First-principles data

According to HSE06@PBE, the (11-20) surface of MgZnSe2 [P3m1] (4.1 Å film) has a conduction band minimum below the vacuum level of 3.12 eV.